Computed values

## tetragonal SrLa4Te5 (100) (I4/mmm), 9.1 Å thick layer
DFT-PBEsol results
mean density of states in a window of roughly ±0.2 eV centred on EF: 0.710 states/eV per atom

## monoclinic Mg6SSe5 (010) (C2/m), 11.5 Å thick layer
DFT-PBEsol results
conduction band minimum below the vacuum level: 3.8 eV

## Cd2SnSiP4 (I-4), (100) surface, 11.5 Å film
DFT-HSE06 results
computed VBM–CBM gap: 1.5 eV

## monoclinic SiSTe (P21/c), nanosheet, layer count 1
r2SCAN+rVV10 results
IP: 5.9 eV

## K8Na3Tl13 (R-3m), neutral Na-on-Tl antisite (next to 5 K, 1 Na and 6 Tl), 24-atom cell
DFT-HSE06 results
mean density of states in a window of roughly ±0.4 eV centred on EF: 0.350 states/eV per atom

## Cu3Sn, (0001)-cut slab, roughly 8 Å in thickness, outermost Sn sites occupied by Sb
DFT-r2SCAN results
mean density of states in a window of roughly ±0.2 eV centred on EF: 0.350 states/eV per atom

## tetragonal Ag3Te2 (001) (P-421m), 15.4 Å thick layer
DFT-r2SCAN results
work function φ: 5.2 eV

## MgYNiCu (F-43m)
OFR2 results
computed VBM–CBM gap: 0.0 eV

## monoclinic Sc3NO3 (P21/m), C_N defect, sublattice concentration 1/4
SCAN+rVV10 results
total spin moment ms of the cell: 0.999 μB
maximum site-projected spin moment: 0.319 μB

## monoclinic NbWPd2Si2 (P21/m), Cd_Pd defect (site 1 of 2), sublattice concentration 1/8
DFT-r2SCAN results
lattice parameter along the a axis: 6.430 Å
lattice constant b: 3.705 Å
c-axis lattice parameter: 7.547 Å
mean dopant–neighbour distance over the 4 closest atoms: 2.594 Å
volumetric strain based on volume per atom: 1.677 %

## tetragonal Nb2Ru3In (P4/mmm), neutral Nb_In defect, 24-atom host supercell
DFT-HSE06 results
mean density of states in a window of roughly ±0.4 eV centred on EF: 0.813 states/eV per atom

## monoclinic GeSi4C2 (Cm)
GFN1-xTB (tight binding) results
mean density of states in a window of roughly ±0.4 eV centred on EF: 0.179 states/eV per atom

## orthorhombic Cd3S2Te (010) (Fdd2), 6.4 Å thick layer
PET-MAD-S 1.6 (machine-learned potential) results
surface formation energy: 0.4 J m⁻²

## monoclinic Co3PtNi2 (100) (C2/m), 11.4 Å thick layer
EAM (force field) results
surface formation energy: 2.3 J m⁻²

## triclinic Nb5C2 (P-1), neutral v_Nb defect (site 2 of 3), 28-atom host supercell
DFT-HSE06 results
mean density of states in a window of roughly ±0.4 eV centred on EF: 0.482 states/eV per atom

## TiCoAgAl (P4mm), (110) surface, 8.0 Å film
PET-OMat-S (machine-learned potential) results
surface formation energy: 1.4 J m⁻²